DFT results

SrBi2O6 (P-31m), gap: HSE06, wavelength: 589, thickness: 500 / r²SCAN with spin-orbit coupling, by independent particles and with the shift to HSE06's gap, at 589 nm / index of refraction at λ = 589 nm with spin–orbit interaction (if hν is below the direct bandgap): 2.10 / Δn at 589 nm (with SOC, for hν < direct E_g): 0.085